r2SCAN+rVV10, against HSE06's band edges predicts that a Ge-on-As substitution (Ge_As) in Al2GaLiAs2Se2 (P-4m2) has a dopant acceptor level above the valence-band top of 0.74 eV and a defect's deepest level, from the nearer band edge of 0.74 eV.

r2SCAN, against HSE06's band edges gives Al on Si's site in SiSe2 (I-43m) a dopant acceptor level above the valence-band top of 0.84 eV and a defect's deepest level, from the nearer band edge of 0.84 eV.

r2SCAN, against HSE06's band edges gives a Li-on-Zn substitution (Li_Zn) in InZnS2Cl (I-4) a dopant acceptor level above the valence-band top of 0.69 eV and a defect's deepest level, from the nearer band edge of 0.69 eV.

r2SCAN, against HSE06's band edges gives a P-on-S substitution (P_S) in PbCa3S4 (P2_1/m) a dopant acceptor level above the valence-band top of 0.63 eV.

r2SCAN+rVV10, against HSE06's band edges gives a Li-on-Be substitution (Li_Be) in BeCdS2 (I-42d) a dopant acceptor level above the valence-band top of 0.50 eV and a defect's deepest level, from the nearer band edge of 0.50 eV.

r2SCAN+rVV10, against HSE06's band edges gives a Sb-on-Te substitution (Sb_Te) in BeCdTe2 (I-42d) a dopant acceptor level above the valence-band top of 0.65 eV and a defect's deepest level, from the nearer band edge of 0.65 eV.

r2SCAN, against HSE06's band edges gives a N-on-O substitution (N_O) in Ta4Tl2O11 (C2/c) a dopant acceptor level above the valence-band top of 0.77 eV and a defect's deepest level, from the nearer band edge of 0.77 eV.

a hydrogen-like model (on r2SCAN+rVV10's band mass) gives a B-on-C substitution (B_C) in antifluorite Be2C (remark: a hydrogen-like estimate) a dopant acceptor level above the valence-band top of 0.05 eV and a defect's deepest level, from the nearer band edge of 0.05 eV.